Calculated properties

Formula  System  Method  Remark  Electron Drude effective mass [m_e]  Unscreened plasma frequency [eV]
wz-CdS (P6_3mc) with Al substituting on 6.25% of the Cd sites, 1.2×10²¹ cm⁻³  periodic array of neutral dopants, at the undoped r2SCAN+rVV10 lattice, no spin-orbit coupling  HSE06 on r2SCAN geometries  this method missed its lab check  0.475  1.90
diamond (space group Fd-3m) doped with 0.781 at.% substitutional arsenic on carbon sites (1.4×10²¹ atoms/cm³)  periodic array of neutral dopants, at the undoped r2SCAN lattice, no spin-orbit coupling  HSE06 on r2SCAN geometries  this method missed its lab check; the mass is rough, as the band is strongly mixed  0.417  2.14
hexagonal ZnO (P63mc) with Hf substituting for 6.25% of the Zn atoms (2.6×10²¹ cm⁻³)  periodic array of neutral dopants, at the undoped r2SCAN lattice, site symmetry 3m, no spin-orbit coupling  r²SCAN  the same calculation in HSE06 missed its lab check; another form is close in energy, and other methods may prefer it  0.774  3.07